compound, space group, theory, result
hexagonal Li2PtSi3, P63/mmc, BEEF-vdW, ρ 5.54 g/cm3; electronic DOS g(E_F) 0.08 per eV per atom
tetragonal VRe2Si2, I4/mmm, PBEsol, ρ 12.12 g/cm3; electronic DOS g(E_F) 0.59 per eV per atom
Th3AsO5, C2/m, r²SCAN+rVV10, ρ 9.81 g/cm3; cohesion energy 7.77 eV per atom
trigonal NaLa, P-3m1, BEEF-vdW, ρ 3.60 g/cm3; electronic DOS g(E_F) 0.90 per eV per atom